DFT results

Crystal & Symmetry & System & Method & Work function Φ [eV] \\
\hline
Pt2GeSi & - & (100) film, about 7 Å thick (on the ordered crystal's own axes), with Pb for the outermost Ge & GGA-PBE & 4.36 \\
TiVC2(110) & #123 & 10.5 Å film & GGA-PBEsol & 4.12 \\
MoAg(010) & #11 & 12.3 Å film & GGA-PBE & 4.49 \\
Zr3Al & Pm-3m & (111) surface, 7.5 Å film & GGA-PBEsol & 4.12 \\